First-principles data

Within PET-OMat-S (machine-learned potential), the Fe-Pt-Ni compound FePt2Ni6 (space group C2/m) is found to have an average volume per atom of 12.1 Å³ per atom.
Hf2CSi (space group P63/mmc) was studied in HSE06 hybrid DFT, where its N(E) within ~0.4 eV of EF equals 0.300 states/eV per atom.
Within HSE12+SOC, the (11-20) facet of Ge5S2Se2Te (space group R3m) (5.9 Å thick) is found to have a calculated energy band gap of 1.41 eV.
Within r2SCAN meta-GGA, the (010) surface of Fe2P2O7 (space group C2/m) (4.0 Å film) is found to have a magnetic moment of 0.73 μB per atom.
Within r2SCAN meta-GGA, MgCdZnSe3 (magnesium cadmium zinc selenide) (space group P3m1) is found to have an average volume per atom of 25.9 Å³ per atom.
A neutral Va_Al center in Zn-Ga-Al compound ZnGa8Al2 (space group P4/mmm) (supercell size: 33 atoms, reference: pure elements) was studied in r2SCAN+SOC (remark: doubtful: it includes the strain energy of another functional's geometry), where its defect formation enthalpy ΔHf equals -0.18 eV.
Within r2SCAN+SOC, the (101) facet of HfTaGe (hafnium tantalum germanide) (space group P4/nmm) (10.2 Å thick) is found to have a WF of 3.51 eV.
Within r2SCAN meta-GGA, the Ca-Fe-Sn compound CaFeSn3 (space group I4mm) is found to have a magnetic moment of 0.32 μB per atom.